With HSE06 on r2SCAN geometries, we obtain for an O atom (neighbours Ga at 1.89 Å (which has 4 O), In at 2.10 Å (4 O), In at 2.14 Å (3 O); 2.63 Å from the defect) at an O vacancy holding one H (charge 0; as H on metal; the missing O was bonded to 2 In and 1 Ga; nearest metals Ga at 1.6 Å, In at 2.3 Å, In at 3.2 Å, Ga at 3.3 Å and In at 3.6 Å) in low-density non-crystalline InGaZnO$_4$ (mass density 4.75 g/cm³) (remark: not checked against measurements; a learned potential made the glass; this form is never the stable one in HSE06) an isotropic component of the ¹⁷O hyperfine tensor of -115 MHz, a ¹⁷O hyperfine principal value (smallest in magnitude) of -103 MHz, an oxygen-17 principal hyperfine parameter A of intermediate magnitude of -103 MHz and a largest-magnitude principal value of the ¹⁷O hyperfine tensor of -139 MHz.